Simulation summary

rVV10 gives ordered Zr0.25Ti0.75F2 (R3m, No. 160) a V/N of 12 Å3/atom.